First-principles data

1. Na2MgRhF8 (Cmmm): DFT-r2SCAN mh* along a 13 m₀, hole effective mass along the b axis 15 m₀, effective hole mass along the crystallographic c axis 24 m₀
2. monoclinic Co7 Sc2 (No. 12): DFT-r2SCAN mean Bader charge on scandium atoms 1.53 e, mean Bader charge on cobalt atoms -0.44 e
3. ScZrZn6 (P-6m2): DFT-r2SCAN spectral width of the hyperbolic regime 0.00 eV, mean imaginary dielectric constant ε₂ due to interband transitions at wavelengths of 800 to 2500 nm 50
4. monoclinic Sc1 Se4 Ti2 (No. 12): DFT-r2SCAN modulus of rigidity 41.6 GPa, E 103 GPa, Poisson's ratio ν 0.24, volumetric mass density 5.05 g/cc, bulk modulus (K) 66.5 GPa, Ranganathan–Ostoja-Starzewski anisotropy index 0.11
5. orthorhombic Ga2 O4 Sn1 (No. 40): DFT-r2SCAN bulk modulus (K) 59.5 GPa
6. triclinic Cr3 O14 P4 (No. 2): r2SCAN+U average electron effective mass 6.60 m₀
7. orthorhombic Am1 Br1 Cl1 (No. 62): r2SCAN+rVV10 net spin moment 2.3 Bohr magnetons per atom
8. IrSbTe (P21/c): DFT-r2SCAN total DOS at the Fermi energy calculated with SOC 0.004 per eV per atom